DFT results

MACE-MPA-0 (machine-learned potential) gives yttrium copper silver oxide (Y$_{2}$CuAgO$_{4}$) (space group P$\bar{6}$m2, no. 187) a volume of 16.6 A^3/atom. PET-OMAD-S (machine-learned potential) gives TaTi$_{2}$SiGe$_{5}$ (space group C2, no. 5) a volume of 15.3 A^3/atom. MACE-MPA-0 (machine-learned potential) predicts that Lu4AlSiNO8 (space group P21/c) has a volume of 12.9 A^3/atom. SG4 predicts that Ca5Bi2OSe (space group P4/mmm) has a volume of 26.3 A^3/atom.